{"formula": "LaAg2SnGe", "sg": "I4mm", "xc": "r²SCAN", "bare plasma frequency ω_pl [eV]": 4.05, "rms electron group velocity at E_F [×10⁵ m/s]": 7.68, "ρ_0 × λ [×10⁻¹⁶ Ω m²]": 23.9, "smallest principal plasma frequency [eV]": 3.66, "maximum plasma frequency [eV]": 4.22, "product of bulk resistivity and mean free path (ρ_0λ) along the optimal axis [×10⁻¹⁶ Ω m²]": 23.6}
{"formula": "AgCo2Te4", "sg": "Fd-3m", "xc": "r²SCAN", "volume-normalized absorption cross section of a small nanosphere in water (400–700 nm) [μm²/μm³]": 18, "volume-normalized absorption cross section of a small nanosphere in water (700–1350 nm) [μm²/μm³]": 6.0}
{"formula": "Fe3Rh4Ir2", "sg": "C2/m", "xc": "r²SCAN", "resistivity–mean free path product along the worst axis [×10⁻¹⁶ Ω m²]": 30.7}
{"formula": "Sc2Nb4Si3C3", "sg": "C2/c", "xc": "r²SCAN", "average net Bader charge per Sc atom [e]": 1.59, "average net Bader charge per Nb atom [e]": 1.37, "average net Bader charge per Si atom [e]": -0.99, "average net Bader charge per C atom [e]": -1.89}
{"formula": "Sc11Rh4Al9", "sg": "Cmmm", "xc": "r²SCAN", "bare plasma frequency ω_pl [eV]": 2.56, "rms electron group velocity at E_F [×10⁵ m/s]": 3.16, "ρ_0 × λ [×10⁻¹⁶ Ω m²]": 27.5, "smallest principal plasma frequency [eV]": 1.38, "maximum plasma frequency [eV]": 3.68, "product of bulk resistivity and mean free path (ρ_0λ) along the optimal axis [×10⁻¹⁶ Ω m²]": 15.5}
{"formula": "C6H15BrN3NaO3", "sg": "P31c", "xc": "r2SCAN+rVV10", "bulk/shear modulus ratio": 1.91, "longitudinal wave velocity [km s⁻¹]": 4.53, "transverse wave speed c_T [km s⁻¹]": 2.51, "average sound velocity [km s⁻¹]": 2.80, "Θ_D [K]": 411, "glass limit of κ_lat [W/(m·K)]": 1.3}
{"formula": "Mg4SnBi", "sg": "C2/c", "case": "119Sn Mössbauer spectrum", "xc": "r²SCAN", "Sn isomer shift relative to CaSnO3 or SnO2 [mm/s]": 1.87, "nuclear quadrupole splitting of Sn [mm/s]": 0.34, "EFG V_zz (Sn) [×10²¹ V/m²]": -4.12, "electric field gradient asymmetry η at the tin nucleus": 0.04}
{"formula": "ZrCu6In6", "sg": "Immm", "xc": "r²SCAN", "resistivity–mean free path product along the worst axis [×10⁻¹⁶ Ω m²]": 20.1}
{"formula": "HfRu6P4", "sg": "P-6m2", "xc": "r²SCAN", "resistivity–mean free path product along the worst axis [×10⁻¹⁶ Ω m²]": 35.2}
{"formula": "SrNb3Se6", "sg": "P63/mcm", "xc": "r2SCAN+rVV10", "mean Sr Bader volume [Å^3]": 20.8, "mean Nb Bader volume [Å^3]": 14.4, "mean Se Bader volume [Å^3]": 30.3}
{"formula": "BaPdPtSn", "sg": "R3m", "xc": "r²SCAN", "real relative permittivity (n² − k²) at 633 nm": -2.1, "imaginary dielectric function ε_2(633 nm)": 9.1}
{"formula": "C18H20Ag2N8", "sg": "P-1", "xc": "r2SCAN+rVV10", "a-axis hole mass m_h,a [m_0]": 2.1, "hole effective mass m_h* at 28° from the b* axis [m_0]": 36}
{"formula": "CsRb2ZnF6", "sg": "P21/c", "xc": "r²SCAN", "mean Cs Bader volume [Å^3]": 33.8, "mean Rb Bader volume [Å^3]": 26.8, "mean Zn Bader volume [Å^3]": 7.5, "mean F Bader volume [Å^3]": 16.6}
{"formula": "ordered TiGe1.5Si0.5", "sg": "Pmma", "xc": "r²SCAN", "DOS(E_F) [per eV per atom]": 0.24}
{"formula": "V2WMoC3", "sg": "Cm", "xc": "r²SCAN", "imaginary part of the dielectric constant due to interband transitions at 0.5 eV": 68, "imaginary part of the dielectric constant due to interband transitions at 0.75 eV": 51, "imaginary part of the dielectric constant due to interband transitions at 1 eV": 52, "imaginary part of the dielectric constant due to interband transitions at 1.25 eV": 40, "imaginary part of the dielectric constant due to interband transitions at 1.5 eV": 31, "imaginary part of the dielectric constant due to interband transitions at 2 eV": 21}
{"formula": "Sn2Bi2Po5", "sg": "P-3m1", "xc": "r2SCAN+rVV10", "nearest-neighbour Bi–Po distance [Å]": 3.15, "nearest-neighbour Sn–Po distance [Å]": 3.22}